First-principles data

orthorhombic LiAlC in Pnma; r2SCAN with independent particles and HSE06's gap, where absorption reaches 1 per μm (remark: 1.02 eV above the gap); photon energy at which absorption reaches 1 per μm: 2.68 eV
cubic MgTeSe in P2_13; r2SCAN+rVV10; calculated band gap: 1.66 eV